CrAu5 (space group Cmmm), -0.75% biaxial strain in the (001) plane
functional: HSE06 hybrid DFT
density of states within about 0.4 eV of the Fermi level: 0.217 states/eV per atom
largest spin moment on one atom: 4.119 μB

W2Ta2Si7Ge (space group I4mm)
functional: r2SCAN meta-GGA
density of states within about 0.4 eV of the Fermi level: 0.210 states/eV per atom

Y₆AlGaSe₄ (space group C2/m, no. 12), +0.5% equibiaxial strain in (001)
functional: GGA-PBEsol
density of states within about 0.4 eV of the Fermi level: 0.281 states/eV per atom
energy relative to the unstrained cell: 0.426 meV/atom
mean in-plane stress, positive in tension: 0.524 GPa

Ag₅Sn (space group R32, no. 155)
functional: HSE06 hybrid DFT
density of states within about 0.4 eV of the Fermi level: 0.243 states/eV per atom
highest zone-centre vibration of the computed cell: 152.2 cm⁻¹

Ni₃Pb (space group I4/mmm, no. 139)
functional: HISS+SOC
density of states within about 0.4 eV of the Fermi level: 0.381 states/eV per atom

NiPTe (space group P3m1)
functional: DFT-LDA
density of states within about 0.4 eV of the Fermi level: 0.495 states/eV per atom

TiSeTe (space group F-43m), on the lattice of HfSeTe
functional: LAK
density of states within about 0.4 eV of the Fermi level: 0.439 states/eV per atom

Hf₂TiSnS₄Se₄ (space group C2/m, no. 12)
functional: rVV10
remark: doubtful: it relaxed to a cell whose proportions differ from the given one's by over 8%
density of states within about 0.4 eV of the Fermi level: 0.206 states/eV per atom
shear modulus (Hill average): 21.05 GPa
Young's modulus (Hill average): 53.30 GPa
highest zone-centre vibration of the computed cell: 313.3 cm⁻¹
energy of mixing from HfTiS2Se2 and HfSnS2Se2 in the P-3m1 structure: 17.64 meV/atom
Poisson's ratio (Hill average): 0.266

CaRu₂GeAs (space group I4mm, no. 107)
functional: SCAN+rVV10
density of states within about 0.4 eV of the Fermi level: 0.434 states/eV per atom

LaAlGe (space group I4₁md, no. 109)
functional: r2SCAN meta-GGA
density of states within about 0.4 eV of the Fermi level: 0.271 states/eV per atom

CuMg₃Zn₂ (space group Amm2, no. 38)
functional: optB86b-vdW
density of states within about 0.4 eV of the Fermi level: 0.322 states/eV per atom

NbMo2In9 (space group Fmmm)
functional: TASK
density of states within about 0.4 eV of the Fermi level: 0.229 states/eV per atom
spin polarisation near the Fermi level: 21.70 %
largest spin moment on one atom: 1.369 μB

Co₂Pt₈ZnCd (space group I4/mmm, no. 139)
functional: r2SCAN meta-GGA
density of states within about 0.4 eV of the Fermi level: 0.661 states/eV per atom
spin polarisation near the Fermi level: -31.60 %
highest zone-centre vibration of the computed cell: 249.1 cm⁻¹
largest spin moment on one atom: 2.252 μB
energy of mixing from CoPt4Zn and CoPt4Cd in the P4/mmm structure: 15.19 meV/atom

Ba₂Zn₄AlGaSn₂ (space group Amm2, no. 38)
functional: DFT-LDA
density of states within about 0.4 eV of the Fermi level: 0.351 states/eV per atom

CdHg₃Tl₄Cl₄ (space group I4̄2m, no. 121)
functional: r2SCAN+SOC
density of states within about 0.4 eV of the Fermi level: 0.082 states/eV per atom

In₅GaP₅Bi (space group Pmm2, no. 25)
functional: PBEsol+D3(BJ)
density of states within about 0.4 eV of the Fermi level: 0.086 states/eV per atom

NiPt₂Au₉ (space group C2/m, no. 12), +3% equibiaxial strain in (001)
functional: r2SCAN meta-GGA
density of states within about 0.4 eV of the Fermi level: 0.540 states/eV per atom
energy relative to the unstrained cell: 13.08 meV/atom
mean in-plane stress, positive in tension: 4.073 GPa

Pt₅Se₆Te₄ (space group P3m1, no. 156), at 2 GPa
functional: HSE06+D3(BJ)
density of states within about 0.4 eV of the Fermi level: 0.240 states/eV per atom

CrB-type ScSi (space group Cmcm, no. 63)
functional: mBEEF
density of states within about 0.4 eV of the Fermi level: 0.489 states/eV per atom

Ba₂Zn₂Al (space group C2/m, no. 12)
functional: r2SCAN+SOC
density of states within about 0.4 eV of the Fermi level: 0.622 states/eV per atom

HfTiNi₂Si₈ (space group P2/m, no. 10)
functional: DFT-LDA
density of states within about 0.4 eV of the Fermi level: 0.353 states/eV per atom
energy of mixing from TiNiSi4 and HfNiSi4 in the R-3m structure: 4.908 meV/atom

TiNi2Si2 (space group Fmmm)
functional: DFT-LDA
density of states within about 0.4 eV of the Fermi level: 0.665 states/eV per atom

PbWS₄ (space group P1, no. 1)
functional: HSE06 hybrid DFT
density of states within about 0.4 eV of the Fermi level: 0.334 states/eV per atom

PdZnAs (space group F4̄3m, no. 216)
functional: mBEEF
density of states within about 0.4 eV of the Fermi level: 0.325 states/eV per atom

Ni9CdIn2 (space group P-3m1)
functional: HISS
remark: doubtful: the cell isn't fully relaxed
density of states within about 0.4 eV of the Fermi level: 0.265 states/eV per atom
spin polarisation near the Fermi level: -17.85 %
largest spin moment on one atom: 0.989 μB

YMnNiGe2 (space group F222)
functional: GGA-PBEsol
density of states within about 0.4 eV of the Fermi level: 0.765 states/eV per atom
spin polarisation near the Fermi level: -5.08 %
highest zone-centre vibration of the computed cell: 291.1 cm⁻¹
largest spin moment on one atom: 2.739 μB
energy of mixing from YMn2Ge2 and YNi2Ge2 in the I4/mmm structure: 46.73 meV/atom

Ca₃LaAl₈ (space group P3m1, no. 156)
functional: r2SCAN+SOC
density of states within about 0.4 eV of the Fermi level: 0.483 states/eV per atom

Ir2Cu2Pd (space group C2/m)
functional: GGA-PBEsol
density of states within about 0.4 eV of the Fermi level: 0.773 states/eV per atom
highest zone-centre vibration of the computed cell: 259.3 cm⁻¹
energy of mixing from Ir2Pd3 and Ir2Cu3 in the R-3m structure: -37.76 meV/atom

Pt₃Au₆ZnHg₂ (space group Cmm2, no. 35)
functional: DFT-LDA
density of states within about 0.4 eV of the Fermi level: 0.321 states/eV per atom

HfNbSi4C6 (space group Cm)
functional: optB88-vdW
density of states within about 0.4 eV of the Fermi level: 0.312 states/eV per atom

HfTaGe (space group P4/nmm, no. 129)
functional: mBEEF
density of states within about 0.4 eV of the Fermi level: 0.370 states/eV per atom

Fe₃GaPb₂ (space group P6/mmm, no. 191)
functional: HSE06 hybrid DFT
density of states within about 0.4 eV of the Fermi level: 0.410 states/eV per atom
largest spin moment on one atom: 3.108 μB